HfNbMnCo(110) (F-43m), 4.3 Å thin film by hybrid DFT (HSE06) → net magnetic moment μ 0.71 μB/atom
TmVO4 (I41/a) by N12 → net magnetic moment μ 0.33 μB/atom
TiCo2Sn(110) (P4/mmm), 8.7 Å thin film by v2-sregTM (remark: doubtful) → net magnetic moment μ 0.27 μB/atom
Mn3Ge(10-11) (P63/mmc), 12.0 Å thin film by DFT (PBEsol) (remark: doubtful) → net magnetic moment μ 0.91 μB/atom